DFT results

According to r2SCAN, AuBa<sub>5</sub>N (space group C2/c) has a ρ of 3.96 g/cm³.

At the r2SCAN level, Cu3AsO4 (space group P-43m) shows a ρ of 5.71 g/cm³.

At the r2SCAN level, Ag<sub>5</sub>LaSe<sub>4</sub> (space group Immm) (remark: elastically unstable) shows a ρ of 6.76 g/cm³.

At the r2SCAN level, AsO<sub>5</sub>Te (space group C2/c) shows a ρ of 4.60 g/cm³.

At the r2SCAN+U level, NaWF6 (space group C2/m) shows a ρ of 3.95 g/cm³.

At the r2SCAN level, AuLaZn<sub>2</sub> (space group F-43m) (remark: elastically unstable) shows a ρ of 9.20 g/cm³.

At the r2SCAN level, IrIn2 (space group Fddd) shows a ρ of 11.7 g/cm³.

At the r2SCAN level, AuRh<sub>4</sub>Sb<sub>3</sub>Sr<sub>2</sub> (space group P-4m2) shows a ρ of 8.80 g/cm³.

According to r2SCAN+U, F<sub>6</sub>MoSr (space group R-3) has a ρ of 3.57 g/cm³.

At the r2SCAN+rVV10 level, HS<sub>2</sub>V (space group P2<sub>1</sub>/m) (remark: elastically unstable) shows a ρ of 2.88 g/cm³.

According to r2SCAN, B<sub>2</sub>Pt<sub>5</sub> (space group C2/c) has a ρ of 18.2 g/cm³.

At the r2SCAN level, AgCa<sub>2</sub>Ge<sub>4</sub>Zn<sub>3</sub> (space group P-4m2) shows a ρ of 5.75 g/cm³.

According to r2SCAN, Ca2CuIrO6 (space group P21/c) (remark: elastically unstable) has a ρ of 6.31 g/cm³.

According to r2SCAN, AgIr<sub>3</sub>Sb<sub>4</sub>Sr<sub>2</sub> (space group P-4m2) has a ρ of 9.74 g/cm³.

According to r2SCAN, Ba<sub>2</sub>Sn<sub>3</sub>Zn (space group Pmm2) has a ρ of 5.74 g/cm³.

At the r2SCAN level, Ag<sub>3</sub>La<sub>4</sub>Pt (space group Pmm2) (remark: elastically unstable) shows a ρ of 8.00 g/cm³.